- NbTaZr2Ge2 [No. 71], (001)-plane biaxial strain: -1.5%: PET-OMat-S (machine-learned potential) E_strained − E_unstrained 8.904 meV atom⁻¹, mean in-plane stress σ∥ (positive = tensile) -5.089 GPa
- ZrTi2Sr3O9 [No. 164], (0001)-plane biaxial strain: +1.2%: PET-OMAD-S+D3(BJ) (machine-learned potential) E_strained − E_unstrained 3.541 meV atom⁻¹, mean in-plane stress σ∥ (positive = tensile) 3.821 GPa
- ZnRhV [No. 129], (001)-plane biaxial strain: -1%: HSE E_strained − E_unstrained 2.689 meV atom⁻¹, mean in-plane stress σ∥ (positive = tensile) -3.203 GPa
- wurtzite CdSe [P63mc], +2% uniaxial strain along [1-100], other dimensions held: BEEF-vdW E_strained − E_unstrained 1.727 meV atom⁻¹, applied uniaxial stress (σ > 0 for tension) 1.176 GPa